Computed values

monoclinic hafnium oxide, hafnium monovacancy (V_Hf), net spin 1 μB at charge +1 and 0 μB at charge 0 by r2SCAN (remark: the same atoms are lower as another defect; the host also self-traps holes; such energies were too low in their lab check) => vertical photoionization energy (hole release from charge +1) 1.31 eV
amorphous oxide with a metal composition of In:Ga:Zn = 1:1:4, O atom (bonded to 1 In, 1 Ga and 1 Zn at 1.81 to 2.15 Å), defect-free, quenched sample 3 by r2SCAN (remark: such values missed their lab check; a learned potential made the glass) => quadrupole coupling C_Q of ¹⁷O 4.75 MHz, field-gradient asymmetry η 0.58
substitutional In at the Si site 2.1 Å below the Ru/Si-terminated CsCl-type RuSi(110) surface by BEEF-vdW on rescaled rev-vdW-DF2 geometries (remark: the same calculation in rev-vdW-DF2 missed its lab check on pure metals) => substitution energy (In taken from gaseous InH3 minus 3/2 H2, Si returned to solid Si) 0.38 eV, segregation energy (from the like site 4.2 Å deep, negative if this site is favored) 0.12 eV
a-InGaZnO4 with 6.9 OH/nm², reaction O-H* + O-Ta(NMe2)4* → (O)2Ta(NMe2)3* + HNMe2 (later ligand exchange; following O-H* + Ta(NMe2)5 → O-Ta(NMe2)4* + HNMe2; the grafted Ta is bonded to two O of the surface), 1.16 nm² cell by r2SCAN+rVV10 (remark: not checked against measurements; one patch of a glass that a learned potential made) => reaction energy (to the separated products) 1.59 eV, reaction energy (to the adsorbed products, before desorption) 0.61 eV, desorption energy of the gaseous product 0.98 eV